{"formula": "monoclinic HfO2", "sg": "P2_1/c", "case": "substitutional Ir impurity at the Hf site (Ir(Hf)), M_tot = 1 μ_B at q = -2, M_tot = 0 μ_B at q = -3", "xc": "r2SCAN meta-GGA", "remark": "one charge is never the lowest (negative U); the host also self-traps holes; such energies were too low in their lab check", "vertical transition energy for radiative hole capture, initial charge state -3 [eV]": 2.46, "vertical excitation energy from the VBM to the defect level, initial charge state -2 [eV]": 4.16}